r2SCAN on r2SCAN+rVV10 geometries gives a surface Zr atom (bonded to 8 O; 1.9 Å below the adsorbate-free surface's top heavy atom) beside intact adsorbed HCOOH on hydroxylated monoclinic ZrO₂ (1̄11) facet with 4.5 μ-OH groups per nm² (0.75 nm⁻² coverage) (remark: at best metastable, as a reacted form is lower; a bond of the surface opens) a ground-state partial charge on Zr from Bader analysis of 2.67 e and a Bader atomic charge q(Zr) in the core-hole final state, hole charge counted of 2.71 e.